[RPBE//rev-vdW-DF2] SiHI–NiSi(010) adsorption system (nickel/silicon surface termination, Miller indices in the b < a < c setting) (remark: the same calculation in rev-vdW-DF2 missed its lab check): formation energy (against SiH4(g), HI(g) and H2(g)) = -1.33 eV
[r2SCAN molecular dynamics] adsorbate-free Pt(111), one impact of a neutral 4 eV Xe atom, projectile launched 45° from the normal, aimed to miss one top-layer platinum atom by 1.71 Å and another by 0.47 Å, 0 K substrate (remark: not checked against measurements; one trajectory, not a mean): kinetic energy of the reflected Xe = 2.67 eV, share of its energy that the reflected Xe keeps = 66.6 %, exit angle of the reflected Xe (from the normal) = 60 degrees, scattering angle of the reflected Xe (from its incident direction) = 75 degrees